At the DFT-r2SCAN level, RuSn2 (I4/mcm) shows a rms displacement along one axis at 298 K (Ru) of 0.085 Å and a rms displacement along one axis at 298 K (Sn) of 0.080 Å.
At the DFT-r2SCAN level, NiAs-type MgSe shows a rms displacement along one axis at 298 K (Mg) of 0.105 Å and a rms displacement along one axis at 298 K (Se) of 0.086 Å.